DFT results

According to r2SCAN+rVV10, SnCe3Na3S8 (No. 166) has an average Bader volume of Na of 9.3 Å³, an average Bader volume of Ce of 20.2 Å³, an average Bader volume of Sn of 15.9 Å³ and an average Bader volume of S of 33.6 Å³.

At the r²SCAN level, Sn7Ce3 (No. 65) shows an average Bader volume of Ce of 22.6 Å³ and an average Bader volume of Sn of 29.6 Å³.